Simulation summary

| Formula | Symmetry | System | Theory | Remark | Work function [eV] |
|---|---|---|---|---|---|
| Au3Bi5Sb | P31m | (10-10) surface, 11.7 Å film | PBEsol | - | 4.09 |
| Hf2PtNiSi2 | R3m | (11-20) surface, 6.3 Å film | LDA | - | 4.40 |
| PdRh2Zn3 (101) surface | P4/mmm, no. 123 | 11.3 Å film | LDA | - | 4.13 |
| N2WY (001) surface | Pnma, no. 62 | 5.2 Å film | BEEF-vdW | - | 4.54 |
| PtSrZn (100) surface | P4/nmm, no. 129 | 8.7 Å film | rev-vdW-DF2 | - | 3.37 |
| Sn2YZn (100) surface | P4/nmm, no. 129 | 6.5 Å film | PBEsol | - | 4.22 |
| ordered Ba0.75Ca0.25 | - | (110)-oriented film, about 14 Å thick, with Eu for the outermost Ba | HSE06 | doubtful: this k-mesh is coarse for a metal | 2.51 |
| Al2Rh3W | - | (101)-oriented film, about 11 Å thick ({301} on the underlying tetragonal axes) | HSE06 | - | 3.96 |
| AuIn4PdSr2 (010) surface | Amm2, no. 38 | 11.4 Å film | r2SCAN+SOC | - | 3.58 |
| TaTe6Zr2 | C2/m, no. 12 | nanosheet, 2 layers | rev-vdW-DF2 | - | 4.85 |
| PdTiZr (100) surface | P4/nmm, no. 129 | 7.9 Å film | r2SCAN+rVV10 | - | 3.72 |
| CoMo5Ta6 (001) surface | Immm, no. 71 | 6.7 Å film | WC | - | 4.60 |
| Mn2Pd6Ag | C2/m | (100) surface, 8.2 Å film | PBEsol | not the ground state | 4.54 |
| Al3As5B2 (100) surface | I-4m2, no. 119 | 5.6 Å film | PBEsol | - | 4.81 |
| MgAg3 | - | (0001) film, about 7 Å thick, with Cd for the outermost Ag | r2SCAN | doubtful | 4.07 |
| SmVO4 | - | (101) film, about 9 Å thick | PBEsol | - | 5.43 |
| Al5CoNi4 (100) surface | C2/m, no. 12 | 11.7 Å film | r2SCAN | - | 4.36 |
| Ge2HfNi (100) surface | P4/nmm, no. 129 | 9.5 Å film | PBEsol | - | 4.38 |
| HfSn2S2Se4 | - | As substituting for S in a sheet, 1 in 6 | PBEsol | doubtful | 5.93 |
| Nb2Rh (100) surface | I4/mcm, no. 140 | 6.2 Å film | HSE06 | - | 3.68 |
| CuHfRhZn (110) surface | F-43m, no. 216 | 10.9 Å film | PBEsol | - | 4.28 |
| TiV2 | - | (10-10)-oriented film, about 13 Å thick, with Zn for the outermost V | r2SCAN | - | 4.03 |
| VPtB | Cmcm | (100) surface, 9.3 Å film | SOGGA | - | 4.81 |
| Co3Zn (11-20) surface | P-6m2, no. 187 | 6.3 Å film | HSE06 | doubtful: the cells may be in different spin or electronic states, so their differences needn't come from the stated change | 4.22 |